Computed values

| Compound | Case | Functional | Remark | Axial hyperfine parameter b for ¹⁸³W (with A∥ = a + 2b) [MHz] |
|---|---|---|---|---|
| monoclinic HfO2 | Mg–W complex (Mg_Hf–W_Hf), charge -1, spin 1/2, about C1 symmetry, nucleus: W with 7 O at 1.86 to 2.22 Å, part of the defect and with the most spin | HSE | transition-metal guests' couplings missed their lab check; the orbital term is left out, and may be large; the isotropic part lacks core polarization; in a test radical the isotropic part was over 25% off the all-electron value | -33.0 |